{"formula": "Rh3F4", "sg": "P1, triclinic", "xc": "r2SCAN", "V/N [Å^3/atom]": 12.1}
{"formula": "Cs2NiO3", "sg": "Cmcm, orthorhombic", "xc": "r2SCAN", "V/N [Å^3/atom]": 19.2}
{"formula": "BiAsS3", "sg": "P-3m1", "xc": "r2SCAN+rVV10", "V/N [Å^3/atom]": 23.5}
{"formula": "SiB2CS2", "sg": "R3m", "xc": "r2SCAN+rVV10", "V/N [Å^3/atom]": 12.7}
{"formula": "CuBiSb2", "sg": "P-3", "xc": "r2SCAN+rVV10", "V/N [Å^3/atom]": 27.1}
{"formula": "Li4CaSeI4", "sg": "P3m1", "xc": "r2SCAN", "V/N [Å^3/atom]": 31.1}
{"formula": "Sn3NbTe5", "sg": "Cmcm, orthorhombic", "xc": "r2SCAN+rVV10", "V/N [Å^3/atom]": 30.6}
{"formula": "Y3Se2S", "sg": "Immm, orthorhombic", "xc": "r2SCAN", "V/N [Å^3/atom]": 23.0}
{"formula": "CoRh3O6", "sg": "Pna21, orthorhombic", "xc": "r2SCAN+U", "V/N [Å^3/atom]": 10.8}
{"formula": "GdBrCl", "sg": "P63mc, hexagonal", "xc": "r2SCAN+rVV10", "V/N [Å^3/atom]": 27.8}
{"formula": "Ba2CuTaTe5", "sg": "Pm, monoclinic", "xc": "r2SCAN", "V/N [Å^3/atom]": 34.2}
{"formula": "Fe2Co3In", "sg": "P-3m1, trigonal", "xc": "r2SCAN", "V/N [Å^3/atom]": 12.6}
{"formula": "NiTi2Te5", "sg": "C2/m, monoclinic", "xc": "r2SCAN+rVV10", "V/N [Å^3/atom]": 24.9}
{"formula": "BaSr5As3", "sg": "Cmmm, orthorhombic", "xc": "r2SCAN", "V/N [Å^3/atom]": 43.1}
{"formula": "Ca3AsP", "sg": "Ibca, orthorhombic", "xc": "r2SCAN", "V/N [Å^3/atom]": 31.2}
{"formula": "Sr2LaO3", "sg": "P4/nmm, tetragonal", "xc": "r2SCAN", "V/N [Å^3/atom]": 17.1}
{"formula": "ScTi3Sb4", "sg": "R-3m, rhombohedral", "xc": "r2SCAN+rVV10", "V/N [Å^3/atom]": 22.5}
{"formula": "CaCuSnS2", "sg": "P4/nmm, tetragonal", "xc": "r2SCAN", "V/N [Å^3/atom]": 21.4}
{"formula": "AlGe5", "sg": "C2/m, monoclinic", "xc": "r2SCAN", "V/N [Å^3/atom]": 21.9}
{"formula": "Ti11S2", "sg": "C2/m, monoclinic", "xc": "r2SCAN", "V/N [Å^3/atom]": 16.2}
{"formula": "Sr2Cu3Co2N3", "sg": "P4mm, tetragonal", "xc": "r2SCAN", "V/N [Å^3/atom]": 15.9}
{"formula": "Y2ZrBi2Se", "sg": "P63/mmc, hexagonal", "xc": "r2SCAN", "V/N [Å^3/atom]": 27.5}
{"formula": "NiHf2GeTe5", "sg": "R3m", "xc": "r2SCAN+rVV10", "V/N [Å^3/atom]": 26.3}
{"formula": "In2AsN", "sg": "P21, monoclinic", "xc": "r2SCAN+rVV10", "V/N [Å^3/atom]": 21.7}